PH3 adsorbed on α-quartz SiO2(0001) with 9.7 F per nm², coverage 0.70 per nm², intact | RPBE-D3//r²SCAN+rVV10 (remark: not checked against measurements) | adsorption energy (negative if bound) -0.15 eV
Cr_W defect in a free-standing 2H-WTe2 monolayer | HSE06 (remark: such sites, shapes and spins missed their lab check) | nearest-neighbour Cr–Te distance in charge state -2 2.67 Å | net Bader charge of Cr in the -2 charge state 0.89 e
alpha-alumina, vacancy–Y complex (V_O–Y_Al), total spin moment of 0 μB in the +2 charge state and 1 μB in the +1 charge state, with a metastable structure in the +1 charge state | HSE06 (remark: such values missed their lab check) | structural relaxation energy of the q = +2 state from the atomic positions of the q = +1 state 1.46 eV | Huang–Rhys factor on the q = +2 potential energy surface, starting from the q = +1 structure 22 | ħω_eff, charge state q = +2, along the +2/+1 configuration coordinate 57 meV | structural relaxation energy of the q = +1 state from the atomic positions of the q = +2 state 1.46 eV | Huang–Rhys factor on the q = +1 potential energy surface, starting from the q = +2 structure 22 | ħω_eff, charge state q = +1, along the +2/+1 configuration coordinate 58 meV
interstitial O near the interface of amorphous HfO2 on amorphous Al2O3, 1.9 Å into the amorphous Al2O3 from interface 1, bonded to 1 Al + 2 Hf at charge +2, bonded to 2 Al + 1 Hf at charge -2 | TASK (remark: one site in one model; a metastable level in HSE06; the defect moves or rebonds away from this site; not converged with the cell's size; its depth differs with its charge; the same calculation in HSE06 missed its lab check) | (-1/-2) charge transition level above the VBM of amorphous HfO2 1.12 eV
AlCl2I/D0_23-ZrAl3(110) (Al-terminated) | detailed balance with unit sticking on RPBE//rev-vdW-DF2 (remark: the same calculation in rev-vdW-DF2 missed its lab check on binding energies) | log10 of the desorption rate constant in s⁻¹ at 200 °C 2.7 | log10 of the desorption rate constant in s⁻¹ at 300 °C 5.2 | log10 of the desorption rate constant in s⁻¹ at 400 °C 6.9
Cl diffusion along the coincidence interface of Cu(001) with TiN(001), periodic interface cell with 13:9 surface cells, 33.7° between the lattices, TiN strain 1.5% × 1.5% | PBEsol (remark: the same calculation in r2SCAN missed its lab check; an idealized interface) | migration energy of the Cl–vacancy pair on Cu sites along [110] 0.92 eV | migration energy of the Cl–vacancy pair on Cu sites along [-110] 0.92 eV
HCOO adsorbed on Ir(211) precovered with 1.6 hfac per nm², 1.82 nm² cell, hfac: hexafluoroacetylacetonate | RPBE//rev-vdW-DF2 (remark: the same calculation in rev-vdW-DF2 missed its lab check on clean surfaces) | formation energy taking H2O(g), CH4(g) and H2(g) as reference states 1.31 eV
Si vacancy with added 2 H near the interface of pseudomorphic Si0.75Ge0.25 on Si(001), distance from interface 1 into the Si: 3.4 Å | r2SCAN (remark: one site in one model; a nearby site is lower; a lower state of another sort isn't counted; not checked against measurements) | binding energy (positive if bound) relative to 2 separate atoms of interstitial H 6.8 Å into the Si (Fermi level at the VBM of Si0.75Ge0.25) 4.15 eV
Co_3 on Ge(100)-(2×1) fully terminated by H at one H per dimer atom, lowest energy found, reactions with the surface allowed | rev-vdW-DF2 (remark: the same calculation in r2SCAN+rVV10 missed its lab check; an atom lies within the surface; it reacts with the surface, and a lower structure may well be missing) | excess energy per atom relative to the bulk metal 1.50 eV | Eb/n relative to isolated gas-phase atoms (positive = bound) 3.67 eV
SiHN(CH3)2(ads) → N(CH3)2(ads) + SiH(ads) on ScSi(010) (Sc/Si termination, cell axes c < a < b) | RPBE//rev-vdW-DF2 | ETS − EIS, with the adsorbed reactant as initial state 0.24 eV
ZnO(0001) (wurtzite, hydroxylated, bridging OH 5.6/nm²), band of the bend of OH bonded to three Zn (mixed with the bend of OH bonded to Mo and Zn; Mo-O stretch of OH bonded to Mo and Zn; the lower in wavenumber of 2 such; one mode per cell) at the reacting site after the step O-H* + MoO2Cl2 → O-MoO2Cl* + HCl, cell covering 1.1 square nanometres | r²SCAN+rVV10 (remark: not checked against measurements; the slab has an unscreened polarization field; the product may have lower forms) | per-cell infrared absorption intensity for light polarized normal to the surface 2.6 km/mol
interstitial Rh in amorphous Hf2Si2O5N2, charge state q = -1, lowest-energy site per supercell, averaged over supercells | r2SCAN (remark: this method missed its lab check; a learned potential made the glass) | shortest interatomic distance from Rh 2.04 Å
anatase polymorph of TiO2 with 1 In and 1 Sb incorporated substitutionally at Ti sites for every 16 formula units, most stable of the configurations tested, unstressed, P1 space group, axes in the ideal anatase setting with a ≤ b | PBEsol (remark: not checked against measurements; functionals disagree on whether it's polar; the cell is polar, so this may be a frozen ferroelectric's response; includes local shifts around the defects) | ionic polarisation using formal charges 1.6 μC/cm²
HfO2 (amorphous, surface OH: 6.7 nm⁻²), band of the O-H stretch of weakly hydrogen-bonded OH bonded to two Hf (one mode per cell) at the reacting site after the step O-H* + O-HfCl3* → (O)2HfCl2* + HCl (earlier: HfCl4 binds at O-H and loses Cl as HCl), cell covering 1.2 square nanometres | r²SCAN+rVV10 (remark: one small patch, and a learned potential made the glass; the product may have lower forms) | average length of the bonds undergoing the stretching vibration 0.971 Å | Cartesian spring constant between the bonded atoms along the internuclear axis 45.1 eV/Å² | H···Cl hydrogen-bond length 2.56 Å
amorphous In-Ga-Zn oxide (In:Ga:Zn = 3:2:1), In atom (bonded to 5 O; to 6 O without the defect; 2.48 Å from the defect) at an O vacancy (charge +2; the missing O was bonded to 3 In and 1 Ga; nearest metals In at 2.3 Å, In at 2.4 Å, Ga at 2.4 Å, In at 2.5 Å and Ga at 3.7 Å) | HSE06 on r²SCAN geometries (remark: such values missed their lab check, which had only other elements; a learned potential made the glass) | nuclear quadrupole interaction constant C_Q(¹¹⁵In) 295 MHz
Si(001)-2×1 with H termination, reaction CH3(g) + H* → CH4(g) (abstraction by a radical) at a surface Ge atom next to Si, calculated in a cell of 2.36 square nanometers | transition-state theory on r²SCAN+rVV10 (remark: this method missed its lab check on barriers) | lg(r/s⁻¹) per vacant site for reaction from the gas phase at 400 °C and 1 Torr 4.5 | lg(r/s⁻¹) per vacant site for reaction from the gas phase at 600 °C and 1 Torr 4.5 | lg(r/s⁻¹) per vacant site for reaction from the gas phase at 800 °C and 1 Torr 4.6 | lg(r/s⁻¹) per vacant site for reaction from the gas phase at 1000 °C and 1 Torr 4.7
O vacancy in the interfacial region between Al2O3 and the As-terminated In0.5Ga0.5As(001) substrate, in amorphous Al2O3, 5.2 Å from interface 1, where the upper (001) face of In0.5Ga0.5As, terminated by As, meets Al2O3 | HISS (remark: one site in one model; one charge is only metastable; the glass itself may hold the carrier; a lower structure may be missing; the same calculation in HSE06 missed its lab check) | Fermi level position above the In0.5Ga0.5As VBM where the stable charge state changes between +2 and +1 1.17 eV | Fermi level position above the In0.5Ga0.5As VBM where the stable charge state changes between +2 and 0 1.10 eV
interstitial Pt in amorphous TiB2, inserted into the largest voids, then relaxed, average over sites | RPBE on r²SCAN geometries (remark: the same calculation in r2SCAN missed its lab check; a learned potential made the glass; the glass settled further at some sites; an estimate, as the glass settled further at some sites; single hops understate the barrier to diffusion) | solution energy at the easiest hop's saddle against bulk Pt 1.41 eV
α-quartz GeO2 (space group P3121), P on Ge's site next to a vacancy of O, charge -1, atom: Ge with 3 O at 1.77 to 1.79 Å and 1 Ge at 2.48 Å, 1.4 Å from the defect | r²SCAN ΔSCF (remark: such values missed their lab check) | initial-state term of ΔEB(Ge 2p) (defective minus perfect crystal) -0.31 eV
h-boron nitride, Mg–Mg complex (Mg_B–Mg_B), -2 charge state, lattice parameters fixed at experimental values | r2SCAN (remark: such values missed their lab check, which had only other elements) | B 1s EB(defective) − EB(pristine) in the initial-state picture for an atom 3.5 Å from the defect centre -2.07 eV | B 1s EB(defective) − EB(pristine) in the initial-state picture for an atom 3.9 Å from the defect centre -2.27 eV
ScAl intermetallic (space group Pm-3m, #221), freestanding 0.6-nm-diameter nanowire oriented along the [100] direction, longitudinal transport at 300 K, one 5-atom Al3Sc2 unit per period | PBEsol on rescaled r²SCAN geometries (remark: not checked against measurements; functionals differ widely on its moments) | Sharvin conductance at a Fermi-level offset of -0.2 eV 0.425 G₀ | Sharvin conductance at a Fermi-level offset of -0.1 eV 2.12 G₀ | Sharvin conductance at a Fermi-level offset of +0.1 eV 2.16 G₀ | Sharvin conductance at a Fermi-level offset of +0.2 eV 2.95 G₀
chlorine-passivated Si(100)-2×1 surface with one chlorine atom on each dimer atom, etch step Cl2(g) → Cl (held as an anion, near the surface but with no covalent bond to it) + Cl (on the site's own Si and its neighbour Si), with the surface's Si-Si parted (the first reaction of Cl2 near the Si-Ge back bond of (*Ge)(*Si)(*SiCl)SiCl; Ge in place of one of the site's Si neighbours), computational cell spanning 1.18 nm² in the surface plane | rev-vdW-DF2//r²SCAN+rVV10 (remark: r2SCAN+rVV10 missed its lab check on barriers; another bond may react more easily) | activation barrier relative to the adsorbed reactants 0.52 eV | energy of the transition state with respect to the infinitely separated reactants 0.34 eV | Ea (reverse) 0.56 eV | overall energy barrier (largest rise from any state to a later one) 0.52 eV
amorphous multicomponent oxide with In, Ga and Zn cations in a mole ratio of 10:1:1, In atom (bonded to 5 O and 1 H; to 5 O without the defect; 2.20 Å from the defect) at interstitial H (charge -1; as H on metal; nearest metals In at 1.9 Å, In at 2.2 Å, Ga at 2.9 Å, Zn at 2.9 Å and In at 3.1 Å) | LAK on r²SCAN geometries (remark: such values missed their lab check, which had only other elements; a learned potential made the glass; usually not the lowest form at this charge) | nuclear quadrupole interaction constant C_Q(¹¹⁵In) -185 MHz
bilayer of H-WSTe (Te-W-S from the bottom) on H-WSTe (S-W-Te from the bottom) sliding from AbA BcB to AbA CaC stacking, atomic planes listed from the bottom, A/B/C for anions and a/b/c for cations | LDA (remark: not checked against measurements; the LDA lacks long-range dispersion) | Eb 12.06 meV/Å^2
germanium dangling bond with three silicon neighbors near the interface between SiO2 and relaxed Si0.75Ge0.25(001), 0.5 Å into the Si0.75Ge0.25 from interface 2, total charge 0, reaction: Ge• + H2O → Ge-OH + H | RPBE (remark: one path at one site in one model; the released atom ends up bonded, not free; an end point may not be fully relaxed; the products have a lower arrangement; not checked against measurements) | ETS − EFS 0.48 eV | EFS − EIS 1.40 eV
bixbyite indium oxide (space group Ia-3, #206), N interstitial defect (N_i), total spin moment of 2 μB in the +1 charge state and 1 μB in the 0 charge state | HISS (remark: the host also self-traps holes; such values missed their lab check) | vertical PL energy, valence band hole captured by the defect at q = 0 1.42 eV
4H-silicon carbide, Ga–Be complex (Ga_Si–Be_Si), 4H polytype, charge 0, spin 1/2, on the hexagonal site of Si and the hexagonal site of Si, about C1 symmetry, nucleus: Si with 4 C at 1.86 to 1.90 Å, 1.86 Å from the atom with the most spin | HSE06 (remark: not fully relaxed; probably depends on the cell's size) | N↑ − N↓ in the atom's Voronoi cell -0.001 electrons | spin-up minus spin-down s occupation in the atom's PAW sphere -0.001 electrons | p-orbital spin population in the atom's PAW sphere -0.003 electrons | atomic d spin population ρd (PAW sphere) 0.004 electrons
interstitial H near the interface of ZrO2/SiO2 on Si(001), 2.1 Angstrom into the amorphous SiO2 layer from interface 2, the first SiO2–ZrO2 interface, bonded to 1 O at charge +1, to 1 Zr at charge -1 | r2SCAN (remark: one site in one model; one charge is only metastable; the same calculation in HSE06 missed its lab check) | ε(+1/0) − E_VBM, Si 2.18 eV | ε(0/-1) − E_VBM, Si -1.79 eV
bare Re(0001), N atom (in C2H6N; bonded to 2 C, and to 2 Re of the surface) of the adsorbed product of the step SiMe3(NMe2) → SiMe3* + NMe2*, coverage 0.95 per nm² | r²SCAN ΔSCF on r²SCAN+rVV10 geometries (remark: its lab check passed, but had no case like this; the product may have lower forms) | EB(N 1s) (EF = 0, calibrated to one experimental line) 398.49 eV
amorphous multicomponent oxide with In, Ga and Zn cations in a mole ratio of 2:3:1, Ga atom (bonded to 4 O; 3.08 Å from the defect) at an O vacancy holding one H (charge -1; as H on metal; the missing O was bonded to 1 In, 1 Ga and 1 Zn; nearest metals In at 1.8 Å, Zn at 2.1 Å, Ga at 2.3 Å, In at 3.2 Å and In at 3.3 Å) | LAK on r²SCAN geometries (remark: such values missed their lab check; a learned potential made the glass; it may ionize in a larger cell; metals trap two of the electrons, and in HSE06 such forms are almost never as stable as charge +1; includes a lasting rearrangement of the glass) | ⁷¹Ga NMR quadrupolar coupling parameter C_Q -16.2 MHz
wurtzite gallium nitride (space group P63mc, #186), Be–Al complex (Be_Ga–Al_Ga), total spin moment of 1 μB in the 0 charge state and 0 μB in the -1 charge state | HISS (remark: from an extrapolated curve; such barriers missed their lab check, and real ones can be far lower) | ΔEb for e⁻ capture (Marcus), initial charge state 0 0.69 eV | hole capture barrier Eb (classical, CCD, initial charge state q = -1) 0.04 eV | Marcus barrier for hole capture in charge state -1 0.02 eV
beta-silicon nitride, Pd substituting for Si (Pd_Si), -1 charge state, S = 3/2, symmetry close to Cs | HSE06 (remark: the ground state is unsure) | net spin magnetization summed over all N sites 1.32 electrons | net spin magnetization summed over all Pd sites 1.55 electrons | net spin magnetization summed over all Si sites 0.13 electrons